DFT results

Task: estimate the SevenNet-l3i5 (machine-learned potential) result for monoclinic AlGa₄As₃PSb (Cm).
Answer: formation energy from the elements -0.34 eV atom⁻¹

Q: What does MACE-MPA-0 (machine-learned potential) give for hexagonal VTaN₂ (P6̄)?
A: The formation energy from the elements is -0.96 eV atom⁻¹.